Simulation summary

PW91 run on (100) orthorhombic nickel germanide surface [No. 62], 8.0 Å film (remark: doubtful: it includes the strain energy of another functional's geometry) finished: surface energy σ = 1.62 J/m²
MACE-MPA-0 (machine-learned potential) run on (110) FeW3 surface [No. 225], 6.5 Å film finished: surface energy σ = 2.83 J/m²
DFT-PBE run on (100) FeCoB2 surface [No. 31], 9.0 Å film finished: surface energy σ = 3.00 J/m²
WC run on (110) PtSn4 surface [No. 68], 5.6 Å film (remark: doubtful: it includes the strain energy of another functional's geometry) finished: surface energy σ = 0.64 J/m²
DFT-PBE run on (110) ordered Cs0.5Na0.5Au surface [No. 123], 8.3 Å film finished: surface energy σ = 0.15 J/m²
DFT-PBE run on (010) HfNiGeSi surface [No. 11], 5.5 Å film (remark: doubtful: it includes the strain energy of another functional's geometry) finished: surface energy σ = 1.61 J/m²
DFT-PBE run on (110) Ta2MoCo surface [No. 225], 8.9 Å film finished: surface energy σ = 2.50 J/m²
r²SCAN+SOC run on Ti2SiGe [C2/m], (010) surface, 5.4 Å film (remark: doubtful: it includes the strain energy of another functional's geometry) finished: surface energy σ = 1.71 J/m²
DFT-PBE run on CoPdGe2 [P21], (100) surface, 9.5 Å film (remark: doubtful: it includes the strain energy of another functional's geometry) finished: surface energy σ = 0.89 J/m²
DFT-r2SCAN run on (100) PbSnSTe surface [No. 59], 4.4 Å film finished: surface energy σ = 0.17 J/m²
DFT (LDA) run on (11-20) ScNbCo2Sb2 surface [No. 160], 6.3 Å film finished: surface energy σ = 2.08 J/m²
MACE-MPA-0 (machine-learned potential) run on (11-20) FeCo6 surface [No. 166], 4.9 Å film finished: surface energy σ = 2.43 J/m²
DFT-PBE run on (001) alpha-cristobalite silica surface, 6.9 Å film (remark: doubtful: it includes the strain energy of another functional's geometry) finished: surface energy σ = 2.05 J/m² [expt.: SiO2 (phase not stated): mean surface energy 0.287 J/m² (surface free energy in vacuo)]
EAM (force field) run on (10-11) AgAl4 surface [No. 166], 7.5 Å film finished: surface energy σ = 1.06 J/m²
PET-OMat-S (machine-learned potential) run on (100) PtNiGeSi surface [No. 31], 7.1 Å film finished: surface energy σ = 1.33 J/m²
PET-OMAD-S (machine-learned potential) run on (11-20) SnGeSeTe surface [No. 160], 8.4 Å film finished: surface energy σ = 0.29 J/m²
DFT (LDA) run on CuAl5 [P2/m], (001) surface, 13.3 Å film finished: surface energy σ = 0.96 J/m²
DFT-PBE run on (010) Sc2InAlN4 surface [No. 12], 6.4 Å film finished: surface energy σ = 1.92 J/m²
DFT-r2SCAN run on (0001) Mo3InTe3 surface [No. 176], 4.6 Å film finished: surface energy σ = 0.81 J/m²
DFT-PBEsol run on (11-20) RuPt surface [No. 187], 5.5 Å film finished: surface energy σ = 2.79 J/m²
PBEsol+D3(BJ) run on In3GaN4 [Cm], (010) surface, 8.7 Å film (remark: doubtful: it includes the strain energy of another functional's geometry) finished: surface energy σ = 1.73 J/m²
DFT-PBE run on (010) PtPdSi2 surface [No. 31], 5.6 Å film finished: surface energy σ = 1.56 J/m²
PBE+D3(BJ) run on (11-20) InGaAlAs3 surface [No. 156], 8.2 Å film (remark: doubtful: it includes the strain energy of another functional's geometry) finished: surface energy σ = 0.75 J/m²
WC run on (110) B2 ScAl surface, 11.8 Å film (remark: doubtful: it includes the strain energy of another functional's geometry) finished: surface energy σ = 1.44 J/m²